Computed values

MnV<sub>2</sub>O<sub>5</sub> in Cmcm, orthorhombic, (023) surface plane; DFT-r2SCAN (remark: perhaps lowered by a distortion); γ<sub>surf</sub>: 0.87 J m⁻²
AgCuAl2S4 in I-42m, (105) surface; DFT-r2SCAN; γ<sub>surf</sub>: 0.58 J m⁻²
CoPtAl in Cmcm, orthorhombic, (001) surface plane; DFT-r2SCAN (remark: perhaps lowered by a distortion); γ<sub>surf</sub>: 1.72 J m⁻²
Ta2Cr2C3 in C2/m, (101) surface; DFT-r2SCAN; γ<sub>surf</sub>: 2.03 J m⁻²
Nd<sub>2</sub>Zn<sub>6</sub>Ge<sub>3</sub> in P-62m, hexagonal, (20-21) surface plane; DFT-r2SCAN; γ<sub>surf</sub>: 1.14 J m⁻²
LiRhSnO<sub>4</sub> in Imma, orthorhombic, (011) surface plane; DFT-r2SCAN; γ<sub>surf</sub>: 1.04 J m⁻²
MnCoAl2 in I4/mmm, (100) surface; DFT-r2SCAN; γ<sub>surf</sub>: 1.94 J m⁻²
Na3Cu2GaO6 in C2/m, (10-1) surface; DFT-r2SCAN; γ<sub>surf</sub>: 0.27 J m⁻²
Zn<sub>2</sub>Sn<sub>2</sub>Sb<sub>3</sub>As in C2, monoclinic, (111) surface plane; r2SCAN+rVV10; γ<sub>surf</sub>: 0.64 J m⁻²
VCrB4 in P6/mmm, (11-24) surface; DFT-r2SCAN; γ<sub>surf</sub>: 2.46 J m⁻²
Ag2HgGeS4 in I-42m, (001) surface; DFT-r2SCAN (remark: may be polar); γ<sub>surf</sub>: 0.91 J m⁻²
CdCr<sub>2</sub>Te<sub>4</sub> in Fd-3m, cubic, (211) surface plane; DFT-r2SCAN (remark: may be polar); γ<sub>surf</sub>: 0.57 J m⁻²
CaInBr3 in Cmcm, (010) surface; DFT-r2SCAN; γ<sub>surf</sub>: 0.11 J m⁻²
rock salt PbS, (210) surface plane; r2SCAN+rVV10; γ<sub>surf</sub>: 0.44 J m⁻²
Sc2IrIn in P4/mmm, (102) surface; DFT-r2SCAN; γ<sub>surf</sub>: 1.23 J m⁻²
WC-type ZrSe in P-6m2, (10-10) surface; DFT-r2SCAN; γ<sub>surf</sub>: 1.49 J m⁻²
orthorhombic perovskite CdHfO<sub>3</sub>, (001) surface plane; DFT-r2SCAN; γ<sub>surf</sub>: 1.35 J m⁻²
Ba<sub>2</sub>CaCu<sub>2</sub>HgO<sub>6</sub> in P4/mmm, tetragonal, (102) surface plane; DFT-r2SCAN (remark: may be polar); γ<sub>surf</sub>: 0.87 J m⁻²
A15 Zr<sub>3</sub>Sn, (310) surface plane; DFT-r2SCAN; γ<sub>surf</sub>: 1.62 J m⁻²
Ni7Al in Fm-3m, (331) surface; DFT-r2SCAN; γ<sub>surf</sub>: 2.38 J m⁻²
IrCu<sub>2</sub>Al<sub>7</sub> in P4/mnc, tetragonal, (112) surface plane; DFT-r2SCAN; γ<sub>surf</sub>: 1.37 J m⁻²
Mg<sub>4</sub>CuIn in C2/c, monoclinic, (31-1) surface plane; DFT-r2SCAN; γ<sub>surf</sub>: 0.75 J m⁻²
Hf<sub>2</sub>ZrN<sub>4</sub> in Pnma, orthorhombic, (100) surface plane; DFT-r2SCAN; γ<sub>surf</sub>: 1.65 J m⁻²
ordered Ta<sub>2</sub>Se<sub>0.5</sub>S<sub>0.5</sub> in P4mm, tetragonal, (001) surface plane; r2SCAN+rVV10; γ<sub>surf</sub>: 0.31 J m⁻²